First-principles data

rev-vdW-DF2 run on the reaction Ru(CH2CHCHCH2)(PhEt)* → Ru(CH2CHCHCH2)* + PhEt* on Ru(0001) precovered with 7.5 CO per nm², 1.59 nm² cell, PhEt: ethylbenzene (remark: this method missed its lab check on clean surfaces' barriers; an adsorbate's ring lies on the surface, and has nearly left its metal; an adsorbed state may be short-lived) finished: activation energy (Ea) relative to the adsorbed reactant state = 0.34 eV
HISS run on interstitial H in non-crystalline In-Zn oxide of metal ratio In:Zn = 1:1, 162-atom sample no. 2, Fermi level at the conduction band minimum, against ½H2 (remark: a learned potential made the glass; not checked against measurements) finished: ΔEf of OH adjacent to two trapped electrons at its lowest-energy site (q = -1) = -0.18 eV
one-shot HSE06 on r²SCAN+rVV10 orbitals and geometries run on a free-standing (101) film of 6 cation layers cut from tetragonal (P42/nmc) ZrO2, indexed on a 3.6 × 3.6 × 5.2 Å cell, with 2 H2O taken up on each face, doped with 1 Al for Zr and 1 interstitial H per 45 Å² cell, dopants in the second cation layer (remark: not checked against measurements) finished: dissolution energy of aluminium from α-alumina and H2O, with monoclinic ZrO2 as by-product = 0.613 eV per Al
r²SCAN ΔSCF on r²SCAN+rVV10 geometries run on α-cristobalite SiO2(101) slab with single (Q3) silanols at a coverage of 4.9 nm⁻², F atom (in ClF2; bonded to Cl; F-Cl 1.64 Å) of reacted ClF3 (split into ClF2HO (with OH from the slab, with no bond to the surface) and F (on Si)), coverage 0.61 per nm² (remark: not checked against measurements; other products may be lower; less sure, as electrons probably drifted into a level that the hole pulls down) finished: F 1s chemical shift referenced to gas-phase ClF3, mean of 3 F bonded to Cl = -0.76 eV, final-state relaxation contribution to the F 1s core-level binding-energy shift vs. gaseous ClF3 (F bonded to Cl, mean over 3 such atoms) = -0.94 eV
hybrid DFT (HSE06) run on θ-Al2O3 (C2/m), Mg on Al's site next to Mg on Al's site, in its lowest form at each charge (remark: the pair may not be bound; the supercell may bias an open shell's anisotropy; not checked against measurements) finished: lowest eigenvalue of the elastic dipole tensor in charge state -1, with the Fermi level at the VBM (positive for lattice expansion) = 12.2 eV, elastic dipole tensor, middle principal component, q = -1, EF at VBM, positive if the defect expands the lattice = 14.0 eV, P_max(q = -1, EF = E_VBM), largest eigenvalue of the elastic dipole tensor (positive = expansion) = 19.0 eV
DFT-PBEsol run on interstitial C in a stack of monoclinic HfO2(010) between TiN(001) electrodes with 7.5 more O per nm², 0.7 Å from the electrode's outer plane at interface 1, 9.4×10¹³ per cm² (remark: one site in one model; another form of the defect shifts it differently; only its sign was checked against measurements) finished: ΔΦe, positive for increasing effective work function = 0.02 eV
DFT (r2SCAN) run on baddeleyite-type HfO2, Zr–Cu defect pair (Zr_Hf–Cu_i), charge +1 (remark: such values missed their lab check) finished: O 1s binding energy shift relative to defect-free bulk in the initial-state approximation (single atom 3.0 Å from the defect centre) = 0.34 eV, O 1s binding energy shift relative to defect-free bulk in the initial-state approximation (single atom 3.1 Å from the defect centre) = 0.28 eV, O 1s binding energy shift relative to defect-free bulk in the initial-state approximation (single atom 3.2 Å from the defect centre) = 0.27 eV, O 1s binding energy shift relative to defect-free bulk in the initial-state approximation (single atom 3.6 Å from the defect centre) = 0.15 eV, O 1s binding energy shift relative to defect-free bulk in the initial-state approximation (single atom 3.8 Å from the defect centre) = 0.31 eV
hybrid DFT (HSE06) run on O_i near the a-Hf0.5Zr0.5O2/a-SiO2 interface, 4.0 Å into the amorphous Hf0.5Zr0.5O2 from interface 1, bonded to 3 Hf + 1 O at charge +2, bonded to 1 Hf + 1 Si at charge -2 (remark: one site in one model; a metastable level; includes a wider rearrangement of the stack; the defect moves or rebonds away from this site; not converged with the cell's size; its depth differs with its charge; this method missed its lab check; includes rebonding) finished: ΔQ = (Σ mi ΔR_i²)^½ between charge states 0 and -1 = 30.9 amu^½ Å
RPBE on r²SCAN geometries run on ZrC (Fm-3m, cubic), vacancy-mediated Ti diffusion, on Zr's site, paired with a vacancy of Zr, rich limits set by the pure elements or spontaneous vacancies, ignoring other compounds (remark: the same calculation in r2SCAN missed its lab check; a lower path may be missing; diffusion in real samples may be far faster) finished: activation energy for diffusion including vacancy formation in the zirconium-rich limit = 10.99 eV, activation energy for diffusion including vacancy formation in the carbon-rich limit = 10.11 eV
LAK with a full core hole on r²SCAN geometries run on InGaZnO4 (amorphous, quench rate = 270 K/ps), O atom (neighbours Ga at 1.99 Å (which has 5 O), In at 2.06 Å (4 O), In at 2.07 Å (5 O); 3.16 Å from the defect) at an O vacancy (charge 0; the missing O was bonded to 2 In, 1 Ga and 1 Zn; nearest metals Zn at 1.8 Å, In at 1.9 Å, In at 2.7 Å, Ga at 3.3 Å and Ga at 3.5 Å), 1 eV broadening, energy scale calibrated to ZnO's measured peak (remark: such values missed their lab check; a learned potential made the glass; includes a lasting rearrangement of the glass) finished: O K-edge absorption threshold (taken at a cross-section of 0.25 Mb) = 531.23 eV, centroid energy of the O K-edge absorption spectrum between 528 and 548 eV = 538.45 eV, photon energy of the 1st of 3 absorption maxima at the oxygen K edge = 532.6 eV, energy position of oxygen K-edge XANES peak 2 of 3 = 535.2 eV, O K-edge XANES peak position (peak 3 of 3) = 539.9 eV
HSE06 (partly with r²SCAN force constants) + T-matrix and Boltzmann transport run on BN (F-43m), Co on B's site, neutral, 2 unpaired electrons, 1e20 defects/cm³, 300 K, relaxation-time approximation (remark: the same calculation in r2SCAN missed its lab check; leaves out scattering by the defect's spin or reorientation; rough, as its electronic state depends on the k-points; the force constants are rough) finished: upper cutoff frequency for 50% of the cumulative phonon thermal conductivity = 11 THz, phonon mean free path at 50% cumulative thermal conductivity = 64 nm
RPBE on r²SCAN geometries run on NbN (P-6m2, hexagonal), Zn dopant on a Nb site, rich limits set by the pure elements or spontaneous vacancies, ignoring other compounds (remark: not checked against measurements) finished: defect formation energy of dissolved Zn, Nb-rich chemical potentials, bulk Zn reference = 3.86 eV, defect formation energy of dissolved Zn, N-rich chemical potentials, bulk Zn reference = 1.96 eV
r²SCAN-D4//rev-vdW-DF2 run on solid Cr(C6H6FN)(CO)3 (C6H6FN has SMILES Nc1ccc(F)cc1), molecular crystal, space group Pnma, 4 formula units per primitive cell (remark: the same calculation in rev-vdW-DF2 missed its lab check on differences between like compounds) finished: energy of sublimation in the static-lattice approximation = 127.3 kJ/mol, subl. enthalpy (298 K) = 120.7 kJ/mol, van der Waals (D4) contribution to the static-lattice sublimation energy = 53.6 kJ/mol
r²SCAN+rVV10 run on hydrogenated amorphous SiC with 42 atomic percent hydrogen (simulated as Si40C44H60), reaction Si-CH3 + H2S → Si-SH + CH4 of one molecule with one Si-CH3 bond, at one 1.87 Å bond picked for a low transition state, with the attacked Si bonded to 1 H and 3 C, and the leaving C to 3 H and 1 Si at angles of 107°, 112° and 114° to the bond, in the product (remark: the glass is a bond-switching model) finished: Si–S_mol distance at the attacked Si = 2.17 Å
HSE06 on r²SCAN geometries run on Ge-doped InSb (F-43m, 4.5×10²⁰ cm⁻³, 3.12% of In sites substituted), periodic array of neutral dopants, at the undoped r2SCAN+rVV10 lattice, no spin-orbit coupling (remark: not checked against measurements) finished: conduction band edge shift ΔEc on doping (lowest split level) = -0.252 eV, spectral weight of the lowest sublevel of the split CBM = 77 %, energy of the second-lowest split conduction-band-edge level in the doped crystal relative to the undoped edge = 0.412 eV, unfolding weight of the second CBM sublevel in order of increasing energy = 19 %
rev-vdW-DF2 run on uncovered (111) face of aluminum, band of the symmetric C-H stretch of CH3 bonded to N (mixed with the antisymmetric C-H stretch of CH3 bonded to N; 8 modes per cell) at the reacting site after the step Hf(NMe2)4 → Hf(NMe2)3* + NMe2*, 1.1 nm² cell (remark: such values missed their lab check in r2SCAN+rVV10; the product may have lower forms) finished: ω_harm (intensity-weighted mean) = 2840 1/cm
hybrid DFT (HSE06) run on wurtzite Al0.67Sc0.33N co-doped with Mg (2.08% of cation sites) and Si (2.08% of cation sites), stress-free, one quasi-random Al30Sc16SiMgN48 cell finished: piezoelectrically stiffened longitudinal sound velocity along the c axis = 8.83 km s⁻¹
hybrid DFT (HSE06) run on defect complex V_O + 2 H near the heterointerface of a monoclinic HfO2(001) film on amorphous SiO2, 0.2 Å into the monoclinic HfO2 from interface 1 (remark: one site in one model) finished: net spin polarization N↑ − N↓ in charge state -2 = 0.00 Bohr magnetons
hybrid DFT (HSE06) run on 3C-SiC, C–N defect pair (C_Si–N_C), 3C polytype, charge 0, spin 1/2, about C3v symmetry, nucleus: C with 3 C at 1.56 Å, part of the defect and with the most spin finished: ¹³C hyperfine tensor eigenvalue with the smallest absolute value = 33.1 MHz, ¹³C hyperfine tensor eigenvalue with the second-largest absolute value = 33.1 MHz, ¹³C hyperfine principal value Azz (largest in magnitude) = 172 MHz, core-polarization correction to the ¹³C Fermi-contact hyperfine coupling = -56.0 MHz
DFT (r2SCAN) run on Si (Fd-3m, cubic), cleavage fracture on a (100) plane decorated with Sb_Si substitutional defects, 1.69 Sb per nm² or 1 per 4 primitive cells of the plane, neutral cell, cut between atomic planes 1.36 Å apart (remark: not checked against measurements) finished: change in relaxed work of separation per Sb atom (bulk-to-surface segregation energy, negative if embrittling) = -2.08 eV, relative change in relaxed cleavage energy compared with the pristine crystal = -19.3 %, energy per unit cross-sectional area to cleave into two relaxed surfaces = 2.36 J/m²
DLPNO-CCSD(T)/CBS//B3LYP-D4 plus ωB97M-V/SMD solvation run on the aqueous oxidation of the Si-Si bond of Si(SiH3)(OH)2-SiH3 (a cluster model of silicon) by HO2⁻, 1 further explicit water, etchant at 1 mol/L, multistep oxidation (remark: this method missed its lab check; no saddle was found, so a constrained structure stands in for it; with so few waters the separated reactants lie too high, so the etchant seems too reactive) finished: ΔG‡(TS1) vs. separated reactants (Si–O formation, 25 °C) = 15.8 kJ/mol
HSE06 on r²SCAN geometries run on a-Ga-Zn-O (cation ratio Ga:Zn = 2:1), O atom (bonded to 2 Ga and 1 Zn at 1.86 to 1.95 Å) (the lower in coupling of 2 such), defect-free, quenched sample 5 (remark: such values missed their lab check; a learned potential made the glass) finished: C_Q(¹⁷O) = 5.84 MHz
r²SCAN+rVV10 run on AlN(10-10) with NH2 and H coadsorbed one per site on all first-layer Al and N atoms respectively, band of the rock of CH3 bonded to C (mixed with the rock of CH3 bonded to N; the higher in wavenumber of 2 such; 2 modes per cell) at the reacting site after the step N-H* + Hf(NEtMe)4 → N-Hf(NEtMe)3* + HNEtMe, 0.9 nm² cell (remark: noisy force constants; the product may have lower forms) finished: min. harmonic freq. in the band = 1084 1/cm, harmonic vibrational frequency of the band's highest mode = 1101 1/cm
DFT (r2SCAN) run on amorphous In-Zn oxide (In:Zn = 2:1), O atom (bonded to 2 In and 1 Zn; 2.91 Å from the defect) at an O vacancy holding one H (charge +1; as H on metal; the missing O was bonded to 3 In; nearest metals In at 2.1 Å, In at 2.2 Å, In at 2.5 Å, Zn at 3.1 Å and Zn at 3.1 Å) (remark: such values missed their lab check; a learned potential made the glass) finished: C_Q(¹⁷O) = 3.13 MHz, electric-field-gradient (EFG) asymmetry η = 0.62
DFT (r2SCAN) run on Ti5Si3 (P63/mcm, hexagonal), Mn5Si3-type structure, in tension along [2-1-10], other stresses relaxed (remark: run without spin, though a magnetic state lies lower at the highest stress) finished: relative change in volume ΔV/V0 under 1% tensile strain = 0.5 %, relative change in volume ΔV/V0 under 2.5% tensile strain = 1.3 %, relative change in volume ΔV/V0 under 5% tensile strain = 2.7 %, relative change in volume ΔV/V0 under 7.5% tensile strain = 4.1 %, relative change in volume ΔV/V0 under 10% tensile strain = 5.7 %, relative change in volume ΔV/V0 under 12.5% tensile strain = 7.2 %
DFT-PBEsol run on rocksalt AlN co-doped with 2.08% Ca on the cation sublattice and 2.08% O on the anion sublattice, stress-free, one quasi-random Al47CaN47O cell (remark: not checked against measurements) finished: a = 4.064 Å
hybrid DFT (HSE06) run on vacant O site near the boundary between Al2SiO5 and GaN(0001), 5.0 Å into the amorphous Al2SiO5 from interface 1, the Ga face, (0001), of GaN against Al2SiO5, at a site bonded to 2 Al + 1 Si (remark: one site in one model; shallow levels aren't counted; a lower structure may be missing) finished: charge state with minimum formation energy at the GaN VBM = 2 e, stable charge state for the Fermi level at the GaN conduction band minimum = 0.00 e
ωB97M-V/SMD//B3LYP-D4 run on hydrolysis of the Ge–O bond of Ge(OH)3-OSiH3 (a cluster model of SiGe oxide) in aqueous solution, 6 further explicit waters, in pure water, associative path (remark: this method missed its lab check) finished: gas-phase electronic contribution to the activation free energy at 25 °C = -53.3 kJ/mol, implicit solvation contribution to the free energy barrier at 25 °C = 28.9 kJ/mol, ZPE correction to the activation free energy at 25 °C = 7.5 kJ/mol, thermal enthalpy contribution to the Gibbs free energy of activation at 25 °C = -7.5 kJ/mol, entropic contribution (−TΔS‡) to the Gibbs free energy of activation at 25 °C = 68.4 kJ/mol
rev-vdW-DF2 run on cyclo-CH2CH2CHCHCH_ads at the Al/Ru-terminated RuAl(110) surface finished: nearest surface Ru distance from adsorbate C = 2.12 Å, nearest surface Ru distance from adsorbate H = 1.96 Å, d_max(C-C) within the adsorbate = 1.55 Å, d_C–H of the adsorbed species = 1.16 Å
DFT (r2SCAN) run on a-In-Ga-O (cation ratio In:Ga = 3:1), O atom (bonded to 3 In; 3.32 Å from the defect) at an O vacancy holding two H (charge +2; as one H on metal and a hydroxyl; the missing O was bonded to 2 In and 2 Ga; nearest metals Ga at 1.8 Å, In at 2.4 Å, Ga at 2.4 Å, In at 2.4 Å and Ga at 3.4 Å) (remark: not checked against measurements; a learned potential made the glass; without the cell's charged background, about 0.2 eV higher per unit of positive charge; with the core hole its sign may differ) finished: initial-state O 1s core-level binding energy shift relative to the O average in the defect-free film = -0.01 eV, defect-induced initial-state shift in the O 1s binding energy of the same atom = 0.11 eV
r²SCAN+rVV10 run on ordered GeSe0.75S0.25 (P-1, triclinic), interstitial W atom, an ordered alloy finished: net atomic charge of W from Bader analysis, defect charge state -4 = 0.62 e
r²SCAN on HSE06 geometries run on diamond (C), Y substitutional, charge 0, spin 1/2, about Cs symmetry, nucleus: Y with 12 C at 1.94 to 2.65 Å, part of the defect, 1.94 Å from the atom with the most spin (remark: hardly checked against measurements for such a metal; the orbital term is left out, and may be large; the isotropic part lacks core polarization) finished: A_iso(⁸⁹Y) = 1.22 MHz, ⁸⁹Y dipolar hyperfine coupling constant T (A∥ = A_iso + 2T) = -20.9 MHz